DFT results

Compound	Symmetry	Case	Method	Result
Zr2PdSb3	P-4m2, tetragonal	Ti replacing Zr (TiZr), 12.5% Ti-doped	LDA	average DOS within approximately ±0.4 eV of the Fermi level 0.566 states/eV per atom
Ti3TaRu4	P4/mmm	neutral Ta vacancy, 32-atom cell	SCAN+rVV10	average DOS within approximately ±0.4 eV of the Fermi level 0.240 states/eV per atom
La2Cu2O5	Pbam, orthorhombic	Cd replacing Cu (CdCu), sublattice concentration 1/8	r2SCAN	average DOS within approximately ±0.4 eV of the Fermi level 0.219 states/eV per atom
fcc Co	-	substitutional Si (SiCo), sublattice concentration 1/27	r2SCAN	average DOS within approximately ±0.4 eV of the Fermi level 0.786 states/eV per atom; spin polarisation of the electronic states near the Fermi level -69.05 %; largest local spin magnetic moment μ_spin 1.829 Bohr magnetons